Relaxed structures from a DFT study of interstitial H in GaAlSb2 (P-4m2)

They can include metastable forms and reference structures, such as a clean host or a free molecule. Learned potentials proposed many of the starting structures, and made any amorphous part.

A periodic cell (Al12Ga12HSb24, charge -1), relaxed in HSE06:
49
Lattice="-4.3383 -8.6766 -6.1288 4.3383 -8.6766 6.1288 -8.6766 4.3383 6.1288" pbc="T T T"
Al -5.93 -6.506 -2.789
Al -2.693 -6.506 -2.812
H -4.318 -6.502 -1.921
Sb -2.197 -13.01 -1.559
Sb -6.458 -8.739 -1.469
Sb -2.17 -8.741 -1.499
Sb -2.165 -4.273 -1.5
Sb -6.489 -4.294 -1.439
Ga -8.663 -8.682 0.004
Ga -4.291 -13.108 0.111
Ga -4.307 -8.758 0.066
Ga -8.68 -4.266 0.09
Ga -4.309 -4.264 0.053
Sb 0.018 -15.186 1.25
Sb 0.016 -10.872 1.512
Sb -8.647 -6.509 1.527
Sb -4.287 -6.508 1.501
Sb 0.005 -6.522 1.533
Sb -0.009 -2.159 1.517
Sb -4.294 -10.902 1.599
Sb -4.338 -2.141 1.61
Sb -8.877 -2.172 1.712
Al -10.841 -6.514 3.037
Al -6.451 -6.501 3.044
Al -6.485 -10.872 3.095
Al -2.117 -10.846 3.124
Al -2.159 -6.534 3.105
Al -6.576 -2.167 3.055
Al -2.147 -2.198 3.112
Sb -6.454 -13.066 4.586
Sb -6.431 -8.665 4.574
Sb 2.13 -8.7 4.568
Sb -2.104 -4.368 4.644
Sb -6.481 -4.339 4.596
Sb -6.497 -0.005 4.6
Sb -2.134 -8.685 4.67
Ga -8.654 -8.621 6
Ga -8.654 -4.353 6.129
Ga -4.307 -4.357 6.131
Ga -8.663 -0.002 6.137
Ga -4.319 -8.761 6.214
Ga 0.035 -8.622 6.233
Sb -4.269 -6.525 7.659
Sb -4.31 -2.182 7.661
Sb 0.267 -6.531 7.84
Al -2.047 -6.534 9.149
Al -6.471 -6.509 9.157
Al -6.491 -2.179 9.19
Ga -4.336 -4.405 12.14

A periodic cell (Al12Ga12HSb24, charge -1), relaxed in HSE06:
49
Lattice="-4.3383 -8.6766 -6.1288 4.3383 -8.6766 6.1288 -8.6766 4.3383 6.1288" pbc="T T T"
Al -6.522 -6.52 -3.066
Sb -2.187 -12.796 -1.685
Sb -2.179 -4.551 -1.681
Sb -6.475 -4.345 -1.556
Sb -6.523 -8.684 -1.508
Sb -2.215 -8.681 -1.241
Ga -4.274 -13.008 -0.051
Ga -0.107 -12.996 -0.054
Ga -4.271 -4.354 -0.056
Ga -0.089 -4.372 -0.058
Ga -8.622 -4.337 -0.018
Ga -4.437 -8.685 0.148
Ga 0.023 -8.666 0.129
Sb -0.073 -15.185 1.468
Sb -8.642 -6.496 1.511
Sb -8.651 -2.178 1.512
Sb -4.344 -2.197 1.518
Sb -0.081 -2.205 1.484
Sb -4.38 -10.899 1.582
Sb 0.012 -10.879 1.552
Sb -4.375 -6.466 1.576
Sb 0.001 -6.467 1.576
H -10.874 -4.334 1.96
Al -10.883 -5.959 2.814
Al -10.883 -2.688 2.842
Al -6.541 -10.876 3.119
Al 2.149 -10.928 3.132
Al -2.172 -10.842 3.068
Al -6.532 -6.496 3.117
Al -2.187 -6.499 3.091
Al 2.149 -6.425 3.14
Al -6.506 -2.17 3.073
Al -2.193 -2.183 3.084
Sb -6.541 -8.683 4.627
Sb -2.193 -8.679 4.617
Sb 2.114 -8.681 4.556
Sb -6.542 -4.323 4.639
Sb -2.186 -4.339 4.636
Sb -6.529 0.002 4.606
Sb -6.531 -13.032 4.661
Ga -0.013 -8.684 6.144
Ga 4.243 -8.698 6.124
Ga -4.364 -0.011 6.149
Ga -4.366 -8.665 6.156
Ga -4.362 -4.337 6.167
Sb -0.01 -6.495 7.644
Sb -4.364 -6.507 7.694
Sb -4.369 -2.169 7.695
Al -2.171 -6.491 9.207

A periodic cell (Al12Ga12HSb24, charge +1), relaxed in DD-RSH-CAM:
49
Lattice="-4.3383 -8.6766 -6.1288 4.3383 -8.6766 6.1288 -8.6766 4.3383 6.1288" pbc="T T T"
Al -6.61 -6.486 -2.976
Sb -2.194 -13.017 -1.545
Sb -6.497 -8.683 -1.522
Sb -2.173 -8.696 -1.52
Sb -6.521 -4.303 -1.501
Sb -2.168 -4.309 -1.503
Ga -4.337 -8.675 0.021
Ga -8.679 -4.344 0.049
Ga -4.343 -4.345 0.023
H -0.072 -16.285 0.799
Sb -4.339 -10.847 1.539
Sb -0.024 -10.821 1.529
Sb -8.66 -6.528 1.533
Sb -4.332 -6.509 1.54
Sb 0.002 -6.524 1.54
Sb -8.67 -2.157 1.53
Sb -4.344 -2.179 1.542
Sb 0.003 -2.235 1.573
Sb -0.003 -14.846 1.775
Al -6.522 -10.834 3.044
Al -2.181 -10.831 3.077
Al -10.813 -6.507 3.066
Al -6.498 -6.509 3.068
Al -2.166 -6.498 3.07
Al -6.509 -2.177 3.074
Al -2.191 -2.164 3.076
Al -10.752 -2.161 3.152
Sb -6.438 -13.025 4.54
Sb 2.094 -8.694 4.531
Sb -6.492 -8.684 4.583
Sb -2.17 -8.664 4.594
Sb -6.507 -4.344 4.588
Sb -2.174 -4.334 4.592
Sb -6.507 -0.006 4.587
Ga -8.68 3.942 5.84
Ga -4.335 -8.67 6.129
Ga -0.02 -8.701 6.145
Ga -8.682 -8.577 6.057
Ga -8.667 -4.326 6.124
Ga -4.342 -4.345 6.121
Ga -0.015 -4.323 6.131
Ga -8.66 -0.036 6.137
Ga -4.342 -0.006 6.12
Sb 0.001 -6.51 7.628
Sb -4.338 -2.175 7.639
Sb -4.334 -6.509 7.651
Al -6.518 -6.536 9.153
Al -2.157 -6.538 9.165
Al -6.491 -2.158 9.173

A periodic cell (Al12Ga12HSb24, net moment 1 μB), relaxed in DD-RSH-CAM with forces of up to 0.30 eV/Å left:
49
Lattice="-4.3383 -8.6766 -6.1288 4.3383 -8.6766 6.1288 -8.6766 4.3383 6.1288" pbc="T T T"
Al -6.603 -6.476 -2.982
Al -2.109 -6.459 -2.964
Sb -2.192 -13.032 -1.552
Sb -6.5 -8.69 -1.539
Sb -2.165 -8.682 -1.533
Sb -6.547 -4.312 -1.481
Sb -2.147 -4.299 -1.475
Ga -4.333 -8.68 0.004
Ga -8.708 -4.335 0.048
Ga -4.346 -4.344 0.013
Ga 0.02 -4.35 0.033
H 0.017 -16.251 0.791
Sb -4.337 -10.852 1.53
Sb -0.021 -10.813 1.504
Sb -8.678 -6.53 1.535
Sb -4.334 -6.513 1.534
Sb 0.002 -6.514 1.535
Sb -8.698 -2.155 1.544
Sb -4.346 -2.181 1.54
Sb 0.009 -2.22 1.551
Sb -0.014 -14.652 1.896
Al -6.514 -10.871 3.049
Al -2.17 -10.859 3.066
Al -10.838 -6.513 3.072
Al -6.504 -6.52 3.059
Al -2.166 -6.515 3.068
Al -6.517 -2.18 3.065
Al -2.173 -2.179 3.061
Sb -6.455 -13.071 4.523
Sb 2.129 -8.74 4.515
Sb -6.502 -8.7 4.567
Sb -2.17 -8.687 4.587
Sb -6.509 -4.351 4.581
Sb -2.174 -4.346 4.589
Sb -6.513 -0.017 4.592
Ga -8.674 4.068 5.927
Ga -4.343 -8.684 6.117
Ga 0.011 -8.717 6.109
Ga -8.688 -8.58 6.061
Ga -8.668 -4.309 6.13
Ga -4.344 -4.349 6.121
Ga -0.01 -4.341 6.131
Ga -4.34 -0.012 6.119
Sb -4.338 -6.523 7.641
Sb 0.007 -6.539 7.616
Sb -4.342 -2.179 7.648
Al -6.527 -6.557 9.14
Al -2.15 -6.559 9.149
Al -6.503 -2.192 9.185

A periodic cell (Al12Ga12HSb24, charge -1), relaxed in DD-RSH-CAM:
49
Lattice="-4.3383 -8.6766 -6.1288 4.3383 -8.6766 6.1288 -8.6766 4.3383 6.1288" pbc="T T T"
Al -5.922 -6.505 -2.786
Al -2.702 -6.506 -2.809
H -4.318 -6.502 -1.92
Sb -2.201 -13.009 -1.565
Sb -6.459 -8.74 -1.477
Sb -2.169 -8.742 -1.508
Sb -2.164 -4.27 -1.51
Sb -6.493 -4.293 -1.445
Ga -8.664 -8.681 0.002
Ga -4.289 -13.113 0.117
Ga -4.307 -8.758 0.065
Ga -8.682 -4.261 0.094
Ga -4.309 -4.263 0.051
Sb 0.018 -15.185 1.246
Sb 0.015 -10.872 1.518
Sb -8.646 -6.508 1.531
Sb -4.285 -6.507 1.503
Sb 0.004 -6.522 1.54
Sb -0.012 -2.16 1.523
Sb -4.294 -10.901 1.606
Sb -4.342 -2.141 1.618
Sb -8.893 -2.173 1.729
Al -10.841 -6.515 3.034
Al -6.449 -6.5 3.042
Al -6.486 -10.872 3.096
Al -2.117 -10.844 3.126
Al -2.161 -6.535 3.107
Al -6.583 -2.167 3.052
Al -2.149 -2.2 3.112
Sb -6.452 -13.068 4.579
Sb -6.427 -8.664 4.567
Sb 2.126 -8.7 4.56
Sb -2.1 -4.37 4.64
Sb -6.481 -4.338 4.588
Sb -6.498 -0.005 4.591
Sb -2.134 -8.685 4.669
Ga -8.654 -8.615 5.995
Ga -8.653 -4.352 6.129
Ga -4.306 -4.356 6.129
Ga -8.662 -0.003 6.136
Ga -4.319 -8.766 6.219
Ga 0.036 -8.618 6.238
Sb -4.264 -6.525 7.663
Sb -4.31 -2.182 7.667
Sb 0.283 -6.532 7.857
Al -2.04 -6.535 9.145
Al -6.469 -6.508 9.152
Al -6.491 -2.178 9.189
Ga -4.337 -4.41 12.136

A periodic cell (Al12Ga12HSb24, charge -1), relaxed in DD-RSH-CAM:
49
Lattice="-4.3383 -8.6766 -6.1288 4.3383 -8.6766 6.1288 -8.6766 4.3383 6.1288" pbc="T T T"
Al -6.523 -6.519 -3.066
Sb -2.186 -12.782 -1.704
Sb -2.178 -4.564 -1.698
Sb -6.474 -4.343 -1.562
Sb -6.525 -8.684 -1.515
Sb -2.217 -8.682 -1.238
Ga -4.267 -13.008 -0.056
Ga -0.111 -12.994 -0.059
Ga -4.266 -4.355 -0.06
Ga -0.092 -4.374 -0.063
Ga -8.621 -4.336 -0.016
Ga 0.028 -8.666 0.133
Ga -4.445 -8.685 0.153
Sb -0.075 -15.182 1.473
Sb -8.642 -6.497 1.518
Sb -8.651 -2.176 1.52
Sb -4.343 -2.199 1.523
Sb -0.083 -2.21 1.491
Sb -4.381 -10.903 1.588
Sb 0.014 -10.882 1.558
Sb -4.376 -6.463 1.582
Sb 0.002 -6.464 1.583
H -10.874 -4.333 1.96
Al -10.884 -5.951 2.811
Al -10.884 -2.696 2.839
Al -6.542 -10.879 3.121
Al 2.149 -10.932 3.136
Al -2.172 -10.841 3.067
Al -6.532 -6.497 3.119
Al -2.187 -6.499 3.091
Al 2.15 -6.42 3.144
Al -6.504 -2.169 3.073
Al -2.194 -2.185 3.085
Sb 2.114 -8.68 4.548
Sb -6.541 -8.684 4.622
Sb -2.193 -8.679 4.612
Sb -6.541 -4.322 4.632
Sb -2.185 -4.34 4.633
Sb -6.529 0.003 4.598
Sb -6.531 -13.033 4.659
Ga -0.012 -8.684 6.144
Ga 4.242 -8.699 6.127
Ga -4.367 -8.663 6.157
Ga -4.363 -4.338 6.168
Ga -4.365 -0.012 6.15
Sb -0.01 -6.492 7.648
Sb -4.365 -6.506 7.703
Sb -4.37 -2.17 7.703
Al -2.17 -6.489 9.206
